DFT results

a-InGaZnO₄, O atom (bonded to 2 In and 1 Ga; 1.55 Å from the defect) at interstitial H (charge +1; as a hydroxyl; nearest metals In at 2.5 Å, Ga at 2.5 Å, Zn at 2.5 Å, In at 2.5 Å and In at 3.0 Å); r²SCAN (remark: such values missed their lab check; a learned potential made the glass); quadrupole coupling C_Q of ¹⁷O -2.47 MHz; field-gradient asymmetry η 0.60